{"formula": "non-crystalline SiO2 bearing 4.1 fluorine atoms per nm²", "case": "etch step (*O)SiF3 + CF2(g) → SiF3-CF2-*O (CF2 inserting into the Si-O back bond; once the site has reacted with 1 HF), at a site with one Si that starts bonded to F at 1.56, F at 1.57, F at 1.57 and O at 1.61 Å, whose 1.61 Å bond breaks, 1.45 nm² cell", "xc": "HSE06-D3(BJ)//r2SCAN+rVV10 with a ωB97M-V cluster correction", "remark": "not checked against measurements; one patch of a glass that a learned potential made; one site of one small amorphous model; the surface is metastable, as it has a lower form", "adsorption energy E_ads before reaction (negative = exothermic) [eV]": -0.18, "reaction energy from separated reactants to product [eV]": -0.74}
{"formula": "2×1-reconstructed Si(100) surface with each dimer atom capped by a single hydrogen atom", "case": "reaction Si-H* + SiH3(NSi2H6) → Si-NSi2H6* + SiH4 (ligand's swap with surface hydrogen), 1.18 nm² supercell", "xc": "rev-vdW-DF2//r2SCAN+rVV10", "remark": "not checked against measurements", "adsorption energy E_ads of the reactant (negative = exothermic) [eV]": -0.48, "overall reaction energy ΔE (isolated reactants → isolated products) [eV]": -0.22, "pre-desorption reaction energy E_rxn (vs. separated reactants) [eV]": -0.39, "E_des of the gas-phase product [eV]": 0.17}